Computed values

We ran LAK on r2SCAN geometries on InGaZnO4 (R3m) with [Ti_In] = 4.9×10²⁰ cm⁻³ (4% of all In sites) (crystal with Ga and Zn in separate layers, periodic array of neutral dopants, at the undoped r2SCAN lattice, no spin-orbit coupling) (remark: not checked against measurements) and found that its mean energy of the lowest Ti d level in the conduction band (above the valence band edge) is 2.97 eV, its bottom of the lowest Ti d level in the conduction band (above the valence band edge) is 2.87 eV, its top of the lowest Ti d level in the conduction band (above the valence band edge) is 3.01 eV, its filling of the lowest Ti d level in the conduction band is 0.0 % and its share on Ti of the lowest Ti d level in the conduction band is 82 %.